{"formula": "Ru(cyclo[CH2CHCHCHCHCH])(CO)3 adsorbed on Al/Ru-terminated RuAl(110)", "xc": "r²SCAN+rVV10//rev-vdW-DF2", "remark": "the same calculation in rev-vdW-DF2 missed its lab check; a ligand is bound by another atom than usual; the slab's lower magnetic state isn't used", "energy of formation from Ru(s), CH₄(g), H₂O(g) and H₂(g) [eV]": 9.52}
{"formula": "cyclo[CH₂CH₂CHCHCH] species on Si-terminated ZrSi₂(021) (indexed in the c < a < b cell)", "xc": "RPBE//rev-vdW-DF2", "remark": "the same calculation in rev-vdW-DF2 missed its lab check", "reaction energy of formation from gaseous CH₄ and gaseous H₂ [eV]": 5.72}
{"formula": "C substituting for Si close to the interface of SiO₂ with the polar 4H-SiC surfaces", "case": "4.9 Å into the amorphous SiO2 from interface 1, the Si face, (0001), of 4H-SiC against SiO2, at a site bonded to 4 O, Fermi level at the VBM of 4H-SiC, against graphite and Si", "xc": "HISS", "remark": "one site in one model; not checked against measurements", "formation energy for a defect charge of 0 [eV]": 7.36}
{"formula": "HCOO adsorbed on Mo(110) precovered with 5.3 I per nm²", "case": "1.12 nm² cell", "xc": "r²SCAN+rVV10//rev-vdW-DF2", "remark": "the same calculation in rev-vdW-DF2 missed its lab check on clean surfaces", "energy of formation from H₂O(g), CH₄(g) and H₂(g) [eV]": 0.75, "change in adsorption energy relative to the clean surface (positive = weaker binding) [eV]": 0.85}
{"formula": "CH on the Al/Co-terminated (110) surface of CoAl at an initial Al(CH₃) coverage of 7.7 nm⁻²", "case": "slab area 0.91 × 10⁻¹⁴ cm² per cell", "xc": "r²SCAN+rVV10//rev-vdW-DF2", "remark": "the same calculation in rev-vdW-DF2 missed its lab check on clean surfaces; the energy of spin polarization is rev-vdW-DF2's; the slab's lower magnetic state isn't used", "reaction energy of formation from gaseous CH₄ and gaseous H₂ [eV]": 1.75, "change in adsorption energy relative to the clean surface (positive = weaker binding) [eV]": 0.86}
{"formula": "interstitial O near the interface of HfO2 on GaN(0001)", "case": "1.0 Å into the amorphous HfO2 from interface 1, the Ga face, (0001), of GaN against HfO2, bonded to 2 Ga + 1 N at charge +2, bonded to 1 Ga + 2 Hf at charge -2, Fermi level at the VBM of GaN, against O2 molecules", "xc": "HISS", "remark": "one site in one model; its depth differs with its charge; not checked against measurements", "formation energy for a defect charge of +2 [eV]": -1.28, "formation energy for a defect charge of +1 [eV]": -0.36}
{"formula": "interstitial O close to the interface of Al₂O₃ on the As-terminated (001) surface of In₀.₅Ga₀.₅As", "case": "2.9 Å into the amorphous Al2O3 from interface 1, the upper As-terminated (001) face of In0.5Ga0.5As against Al2O3, bonded to 3 Al at charge -2, Fermi level at the VBM of In0.5Ga0.5As, against O2 molecules", "xc": "HISS", "remark": "one site in one model; includes a wider rearrangement of the stack; the defect moves or rebonds away from this site; not converged with the cell's size; not checked against measurements", "formation energy for a defect charge of -2 [eV]": -2.29}
{"formula": "O monovacancy near the interface of Al₂O₃-capped, Ga-terminated GaAs(001)", "case": "1.3 Å into the amorphous Al2O3 from interface 2, the lower cation-terminated (001) face of GaAs against Al2O3, at a site bonded to 2 Al + 1 Ga, Fermi level at the VBM of GaAs, against O2 molecules", "xc": "HSE06", "remark": "one site in one model; not converged with the cell's size; a lower structure may be missing; not checked against measurements", "formation energy for a defect charge of +2 [eV]": 3.01}
{"formula": "interstitial H in amorphous In-Mg-Zn oxide (In:Mg:Zn = 3:1:2)", "case": "mean over sites, Fermi level at the conduction band minimum, against ½H2", "xc": "r²SCAN", "remark": "a learned potential made the glass; not checked against measurements", "energy of formation for charge state +1 [eV]": -0.98, "E_form at charge -1 (only hydride sites included at charge -1) [eV]": 1.27}
{"formula": "Ga-on-Si substitution near the SiO₂/polar GaN interfaces", "case": "5.7 Å into the amorphous SiO2 from interface 2, the N face, (000-1), of GaN against SiO2, at a site bonded to 4 O, Fermi level at the VBM of GaN, against α-Ga and Si", "xc": "r²SCAN", "remark": "one site in one model; not checked against measurements", "formation energy for a defect charge of 0 [eV]": 5.62, "formation energy for a defect charge of -1 [eV]": 5.81}
{"formula": "SiH3SiH2 adsorbed on Si-terminated CoSi2(111) precovered with 0.7 iPr-dad per nm²", "case": "1.49 nm² cell, iPr-dad: 1,4-diisopropyl-1,4-diazabutadiene", "xc": "optB88-vdW//rev-vdW-DF2", "remark": "the same calculation in rev-vdW-DF2 missed its lab check on clean surfaces", "reaction energy of formation from gaseous SiH₄ and gaseous H₂ [eV]": -1.02}
{"formula": "As_In defect near the interface between HfO₂ and In-terminated InAs(001)", "case": "6.7 Å into the InAs from interface 2, the lower cation-terminated (001) face of InAs against HfO2, at a site bonded to 4 As, Fermi level at the VBM of InAs, against grey As and tetragonal In", "xc": "HISS", "remark": "one site in one model; a hybrid's energy for a metal is a doubtful reference; not checked against measurements", "formation energy for a defect charge of +2 [eV]": 1.27, "formation energy for a defect charge of +1 [eV]": 1.72, "formation energy for a defect charge of 0 [eV]": 2.46}
{"formula": "H at an O vacancy site in amorphous In Si oxide with In and Si in the atomic ratio 14:1", "case": "mean over 3 sites with 3 In around the site, Fermi level at the conduction band minimum, against ½O2 and ½H2", "xc": "HSE06", "remark": "a learned potential made the glass; not checked against measurements", "energy of formation for charge state +1 [eV]": 2.37}
{"formula": "SiHI2 adsorbed on Ru/Si-terminated CsCl-type RuSi(110) precovered with 6.2 CO per nm²", "case": "slab area 0.97 × 10⁻¹⁴ cm² per cell", "xc": "RPBE//rev-vdW-DF2", "remark": "the same calculation in rev-vdW-DF2 missed its lab check on clean surfaces", "energy of formation from HI(g), SiH₄(g) and H₂(g) [eV]": -0.82, "change in adsorption energy relative to the clean surface (positive = weaker binding) [eV]": 1.33}
{"formula": "Hf(HCl)Cp2(NH)Cl adsorbed on Hf/N-terminated HfN(100)", "xc": "RPBE//rev-vdW-DF2", "remark": "the same calculation in rev-vdW-DF2 missed its lab check; an adsorbate's ring lies on the surface, and has nearly left its metal", "ΔE_form, energy zero set by solid Hf and CH₄, HCl, NH₃ and H₂ gases [eV]": 9.30}
{"formula": "a-Y₂O₃/a-SiO₂ interface with a nearby oxygen vacancy", "case": "2.7 Å into a-Y₂O₃ from interface 1, 4 Y neighbors (E_F = E_VBM of a-Y₂O₃, μ set by O₂ molecules)", "xc": "r²SCAN", "remark": "one site in one model; the defect moves or rebonds away from this site; a lower structure may be missing; not checked against measurements", "formation energy for a defect charge of +2 [eV]": 0.03}
{"formula": "HCOO on CH₃/Ru(0001) at a precoverage of 5.9 CH₃/nm²", "case": "slab area 1.02 × 10⁻¹⁴ cm² per cell", "xc": "rev-vdW-DF2", "remark": "this method missed its lab check on clean surfaces", "energy of formation from H₂O(g), CH₄(g) and H₂(g) [eV]": 0.50, "change in adsorption energy relative to the clean surface (positive = weaker binding) [eV]": -0.18}
{"formula": "CH₃C(CH₃)NCHCH on the Al-terminated (101̄1) surface of Ni₂Al₃", "xc": "optB88-vdW//rev-vdW-DF2", "remark": "the same calculation in rev-vdW-DF2 missed its lab check", "energy of formation from CH₄(g), NH₃(g) and H₂(g) [eV]": 3.53}
{"formula": "COOH on acac-precovered Rh(111) (1.9 acac/nm²)", "case": "1.57 nm² cell, acac: acetylacetonate", "xc": "rev-vdW-DF2", "remark": "this method missed its lab check on clean surfaces", "energy of formation from H₂O(g), CH₄(g) and H₂(g) [eV]": 0.79}
{"formula": "Cl dopant at the O site of amorphous In-Zn-O with cation ratio In:Zn = 1:5", "case": "average over sites, Fermi energy at the conduction band bottom, with respect to ½Cl₂ and ½O₂", "xc": "DD-PBE0", "remark": "a learned potential made the glass; not checked against measurements; the sites that gave a value needn't be typical; some sites trap no further electrons; some of its traps are shallow in r2SCAN, and may ionise in a larger cell", "energy of formation for charge state -1 [eV]": 3.06}
{"formula": "W_Hf point defect close to the interface of amorphous HfO₂ on amorphous InGaZn₄O₇", "case": "0.6 Å into the amorphous HfO2 from interface 1, at a site bonded to 5 O, Fermi level at the VBM of amorphous InGaZn4O7, against bcc W and hcp Hf", "xc": "r²SCAN", "remark": "one site in one model; not checked against measurements", "formation energy for a defect charge of +2 [eV]": 0.62}
{"formula": "a-Al₂O₃/a-Si₃N₄ interface with a nearby nitrogen vacancy", "case": "5.2 Å into a-Si₃N₄ from interface 2, 3 Si neighbors (E_F = E_VBM of a-Si₃N₄, μ set by N₂ molecules)", "xc": "HISS", "remark": "one site in one model; not checked against measurements", "formation energy for a defect charge of +2 [eV]": 1.69, "formation energy for a defect charge of +1 [eV]": 2.37, "formation energy for a defect charge of 0 [eV]": 5.37, "formation energy for a defect charge of -1 [eV]": 8.10, "formation energy for a defect charge of -2 [eV]": 11.92}
{"formula": "near-interfacial V_Ge center in an Al₂O₃-on-Ge(001) stack", "case": "0.6 Å into the Ge from interface 1, the upper (001) face of Ge against Al2O3, at a site bonded to 2 Ge + 2 O, Fermi level at the VBM of Ge, against Ge", "xc": "HSE06", "remark": "one site in one model; includes a wider rearrangement of the stack; the carrier is trapped on other atoms nearby; its rebonding leaves an atom further out short of a bond; not converged with the cell's size; not checked against measurements", "formation energy for a defect charge of -1 [eV]": 1.89}
{"formula": "atomic O adsorbed on Si-terminated tetragonal WSi2(112) precovered with 16.9 Si per nm²", "case": "1.24 nm² cell", "xc": "RPBE//rev-vdW-DF2", "remark": "the same calculation in rev-vdW-DF2 missed its lab check on clean surfaces; the surface itself rearranges; the layer rearranges into a lower form than its reference; the layer has a lower arrangement that the search missed", "reaction energy of formation from gaseous H₂O and gaseous H₂ [eV]": -1.29}